According to r²SCAN+rVV10, C<sub>24</sub>H<sub>36</sub>N<sub>2</sub>O<sub>6</sub>S<sub>2</sub> (P-1, No. 2) has an electrons per atom (filled shells, C 2p) of 2.9, a band centre from the valence band top (filled shells, C 2p) of -4.81 eV, an electrons per atom (filled shells, H 1s) of 0.7, a band centre from the valence band top (filled shells, H 1s) of -5.45 eV, an electrons per atom (filled shells, O 2p) of 4.9 and a band centre from the valence band top (filled shells, O 2p) of -3.41 eV.

At the r²SCAN level, YB12H12 (C2/c) shows an electrons per atom (filled shells, Y 4d) of 1.8, a band centre from the valence band top (filled shells, Y 4d) of -3.92 eV, an electrons per atom (filled shells, B 2p) of 2.3, a band centre from the valence band top (filled shells, B 2p) of -6.67 eV, an electrons per atom (filled shells, H 1s) of 0.9 and a band centre from the valence band top (filled shells, H 1s) of -6.86 eV.

At the r²SCAN+rVV10 level, K<sub>4</sub>YU<sub>3</sub>S<sub>8</sub> (R-3m, No. 166) shows an electrons per atom (filled shells, K 3p) of 6.0, a band centre from the Fermi level (filled shells, K 3p) of -15.19 eV, an electrons per atom (filled shells, Y 4d) of 1.7, an electrons per atom (filled shells, U 6d) of 2.1, an electrons per atom (filled shells, U 5f) of 3.1 and a band centre from the Fermi level (filled shells, U 5f) of -0.62 eV.

According to r²SCAN, ScZrRuPd (F-43m, No. 216) has an electrons per atom (filled shells, Sc 3d) of 1.7, a band centre from the Fermi level (filled shells, Sc 3d) of -2.54 eV, an electrons per atom (filled shells, Zr 4d) of 2.9, a band centre from the Fermi level (filled shells, Zr 4d) of -2.78 eV, an electrons per atom (filled shells, Ru 4d) of 7.5 and a band centre from the Fermi level (filled shells, Ru 4d) of -2.39 eV.